When LaTiSi (space group P4/nmm) is calculated with HSE06, the theoretical band gap E_g is 0.00 eV.

We ran HISS on MoZnN₂ (space group P6₃/mmc) and found that its theoretical band gap E_g is 1.29 eV.

When the (001) surface of MoZrSi (space group Pnma) (8.2 Å film) is calculated with HSE06, the theoretical band gap E_g is 0.00 eV.

We ran TM on the (001) surface of Mo₂As₃ (space group P2₁/m) (8.6 Å film) and found that its theoretical band gap E_g is 0.00 eV.

When the (10-11) surface of Mn₂SrF₆ (space group P-31m) (3.5 Å film) is calculated with r²SCAN+rVV10, the theoretical band gap E_g is 2.92 eV.

When Pt₂Rh₃Ru₂ (space group C2/m) is calculated with HSE06, the theoretical band gap E_g is 0.00 eV.

We ran PBEsol on the (101) surface of CaWO4 (space group I41/a) (9.5 Å film) and found that its theoretical band gap E_g is 4.24 eV.

We ran HSE12 on the (010) surface of BaI₄ (space group P-1) (15.7 Å film) and found that its theoretical band gap E_g is 2.56 eV.

When the (110) surface of Al₃Fe₄Mn (space group P4/mmm) (4.0 Å film) is calculated with PBEsol+DMFT, the theoretical band gap E_g is 0.00 eV.

We ran r2SCAN on In₂AlSc₂Y₃N₈ (space group P2/m) and found that its theoretical band gap E_g is 1.53 eV.

When BiCo₂O₆ (space group P-31m) is calculated with PBEsol, the theoretical band gap E_g is 0.00 eV.

We ran LDA on Sn7Si (space group P-4m2) and found that its theoretical band gap E_g is 0.00 eV.